| crystal | symmetry | method | result |
|---|---|---|---|
| Na₂ZnGe₂Se₆ | I4/mcm | r²SCAN+rVV10 | electron effective mass 0.46 mₑ |
| NdBr₂Cl | Cmcm | r²SCAN+rVV10 | electron effective mass 1.20 mₑ |
| AgNiP₄O₁₂ | C2/c | r²SCAN+U | pressure coefficient of the band gap dE_g/dP -7.3 meV/GPa; computed ∂E_g/∂(ln V) 0.39 eV; computed rate of change of the minimum vertical gap with the natural logarithm of volume 0.54 eV; volume scaling exponent of the magnetic moment -0.03; modulus of hydrostatic compression 52.9 GPa |
| ThCr₂B₆ | Immm | r²SCAN | product of resistivity and electron mean free path along the least favourable axis 22.5 ×10⁻¹⁶ Ω m² |
| LaAu₂InSi | P4/nmm | r²SCAN | formation energy per atom -0.74 eV per atom |
| Pd₆Cu₅Au | Cmmm | r²SCAN | Fermi-level DOS projected onto Pd 4d orbitals (per eV per Pd atom) 0.54; Fermi-level DOS projected onto Cu 3d orbitals (per eV per Cu atom) 0.40; Fermi-level DOS projected onto Au 5d orbitals (per eV per Au atom) 0.40 |
| BaAg₂In | P6₃/mmc | r²SCAN | unscreened intraband plasma energy 4.70 eV; smallest principal value of unscreened ħω_p 2.40 eV; lowest bulk plasmon energy 8.06 eV; localised surface plasmon Q factor (−ε_1/ε_2) for 633 nm light 0.50; solar absorptivity of the opaque material 38 %; luminous transmittance of a 10 nm thick film 46 % |
| Ca2Zn3GaAl4 | P-4m2 | r²SCAN | volume-normalised absorption cross-section of a small spherical particle in water over 400–700 nm 10 μm²/μm³; volume-normalised absorption cross-section of a small spherical particle in water over 700–1350 nm 5.9 μm²/μm³ |